[LDA] Rh2CdHg3 (space group Cmmm): E_f = 0.03 eV per atom